B2C2Gd in P4/mbm, tetragonal was studied in r2SCAN meta-GGA, where its electric field gradient (EFG) Vzz at gadolinium nuclei equals 1.05 ×10²¹ V/m², its Gd quadrupolar asymmetry parameter ηQ equals 0.00, its magnitude of the Gd quadrupole coupling constant equals 32.3 MHz, its position of the highest-frequency peak in the gadolinium NQR spectrum equals 16.1 MHz, its electric field gradient (EFG) Vzz at boron nuclei equals 1.51 ×10²¹ V/m² and its B quadrupolar asymmetry parameter ηQ equals 0.24.

Within r2SCAN meta-GGA, Ga2Ni4YZn in R-3m, rhombohedral is found to have an electric field gradient (EFG) Vzz at gallium nuclei of 6.72 ×10²¹ V/m², a Ga quadrupolar asymmetry parameter ηQ of 0.00, a magnitude of the Ga quadrupole coupling constant of 27.8 MHz and a position of the highest-frequency peak in the gallium NQR spectrum of 13.9 MHz.

Within r2SCAN+U, RbMnCl3 in Pm-3m is found to have an electric field gradient (EFG) Vzz at rubidium nuclei of 0.00 ×10²¹ V/m², an electric field gradient (EFG) Vzz at manganese nuclei of 0.00 ×10²¹ V/m², an electric field gradient (EFG) Vzz at chlorine nuclei of 9.98 ×10²¹ V/m², a Cl quadrupolar asymmetry parameter ηQ of 0.00, a magnitude of the Cl quadrupole coupling constant of 19.7 MHz and a position of the highest-frequency peak in the chlorine NQR spectrum of 9.86 MHz.

Within r2SCAN+rVV10, C10H15LiO2S in P-1 is found to have an electric field gradient (EFG) Vzz at lithium nuclei of -0.124 ×10²¹ V/m², a Li quadrupolar asymmetry parameter ηQ of 0.95, a magnitude of the Li quadrupole coupling constant of 0.120 MHz, a position of the highest-frequency peak in the lithium NQR spectrum of 0.069 MHz, an electric field gradient (EFG) Vzz at sulfur nuclei of 15.8 ×10²¹ V/m² and a S quadrupolar asymmetry parameter ηQ of 0.20.

AuIn2Zr3 in P4/mmm, tetragonal was studied in r2SCAN meta-GGA, where its electric field gradient (EFG) Vzz at indium nuclei equals -15.0 ×10²¹ V/m², its In quadrupolar asymmetry parameter ηQ equals 0.00, its magnitude of the In quadrupole coupling constant equals 279 MHz and its position of the highest-frequency peak in the indium NQR spectrum equals 46.6 MHz.

Within r2SCAN+rVV10, C12H12Cl2CoN2 in P-1, triclinic is found to have an electric field gradient (EFG) Vzz at cobalt nuclei of -6.12 ×10²¹ V/m², a Co quadrupolar asymmetry parameter ηQ of 0.43, a magnitude of the Co quadrupole coupling constant of 62.1 MHz and a position of the highest-frequency peak in the cobalt NQR spectrum of 13.1 MHz.

Within r2SCAN meta-GGA, LaPdPb in P-62m is found to have an electric field gradient (EFG) Vzz at lanthanum nuclei of -1.43 ×10²¹ V/m², a La quadrupolar asymmetry parameter ηQ of 0.62, a magnitude of the La quadrupole coupling constant of 7.11 MHz, a position of the highest-frequency peak in the lanthanum NQR spectrum of 1.46 MHz, an electric field gradient (EFG) Vzz at lead nuclei of 23.7 ×10²¹ V/m² and a Pb quadrupolar asymmetry parameter ηQ of 0.07.

CoLa4Si in P-1, triclinic was studied in r2SCAN meta-GGA, where its electric field gradient (EFG) Vzz at cobalt nuclei equals 10.5 ×10²¹ V/m², its Co quadrupolar asymmetry parameter ηQ equals 0.36, its magnitude of the Co quadrupole coupling constant equals 106 MHz, its position of the highest-frequency peak in the cobalt NQR spectrum equals 22.5 MHz, its electric field gradient (EFG) Vzz at silicon nuclei equals 2.03 ×10²¹ V/m² and its Si quadrupolar asymmetry parameter ηQ equals 0.41.

BaMgZnSn2 in I-4m2 was studied in r2SCAN meta-GGA, where its electric field gradient (EFG) Vzz at tin nuclei equals -17.6 ×10²¹ V/m² and its Sn quadrupolar asymmetry parameter ηQ equals 0.76.

Within r2SCAN+rVV10, Br4LaNa in P2/c, monoclinic is found to have an electric field gradient (EFG) Vzz at sodium nuclei of -0.21 ×10²¹ V/m², a Na quadrupolar asymmetry parameter ηQ of 0.41, a magnitude of the Na quadrupole coupling constant of 0.531 MHz, a position of the highest-frequency peak in the sodium NQR spectrum of 0.273 MHz, an electric field gradient (EFG) Vzz at lanthanum nuclei of -5.31 ×10²¹ V/m² and a La quadrupolar asymmetry parameter ηQ of 0.23.

BaPd2Sc in P4/mmm, tetragonal was studied in r2SCAN meta-GGA, where its electric field gradient (EFG) Vzz at barium nuclei equals -17.6 ×10²¹ V/m², its Ba quadrupolar asymmetry parameter ηQ equals 0.00, its magnitude of the Ba quadrupole coupling constant equals 101 MHz, its position of the highest-frequency peak in the barium NQR spectrum equals 50.3 MHz, its electric field gradient (EFG) Vzz at scandium nuclei equals 2.58 ×10²¹ V/m² and its Sc quadrupolar asymmetry parameter ηQ equals 0.00.

Ag2BaSbSe4 in I222, orthorhombic was studied in r2SCAN+rVV10, where its electric field gradient (EFG) Vzz at antimony nuclei equals -0.76 ×10²¹ V/m², its Sb quadrupolar asymmetry parameter ηQ equals 0.44, its magnitude of the Sb quadrupole coupling constant equals 9.94 MHz, its position of the highest-frequency peak in the antimony NQR spectrum equals 2.88 MHz, its electric field gradient (EFG) Vzz at selenium nuclei equals 26.5 ×10²¹ V/m² and its Se quadrupolar asymmetry parameter ηQ equals 0.83.